crystal, symmetry, observed, functional, frequency ω of the strongest infrared-active mode [cm-1], IR intensity of the most intense mode [km/mol], total IR intensity [km/mol], maximum polar-mode LO frequency ωLO [cm-1]
AgHf2O12P3, No. 167, -, r2SCAN, 1012, 9392, 19370, 1249
Cu2SeSiTe2, No. 36, -, r2SCAN, 268, 444, 1159, 371
rock-salt PbTe, -, "zone-centre LO phonon = 114 cm⁻¹ (temperature-independent, neutron scattering and tunneling)", r2SCAN+rVV10 and r2SCAN, 35, 1234, 1234, 119
CaMg5S6 (calcium magnesium sulfide), No. 12, -, r2SCAN, 210, 1452, 6593, 406
ThSiO4, I41/amd, -, r2SCAN, 829, 2497, 5990, 1038
SrCa2V2O8 (strontium calcium vanadium oxide), No. 148, -, r2SCAN, 779, 4371, 9396, 975
Ho2CdS4, Fd-3m, -, r2SCAN+rVV10 and r2SCAN, 189, 1971, 3007, 329
AsLaO4, No. 88, -, r2SCAN, 775, 1769, 4494, 882
Ca2F2Te, No. 139, -, r2SCAN, 254, 906, 1832, 419
Ag5S4Sb, No. 36, -, r2SCAN, 207, 379, 2067, 345
Ag3S2Se2Ta, No. 35, -, r2SCAN+rVV10 and r2SCAN, 373, 161, 376, 391
Ti3Pd4Sb4 (titanium palladium antimonide), No. 121, -, r2SCAN, 229, 1341, 2559, 253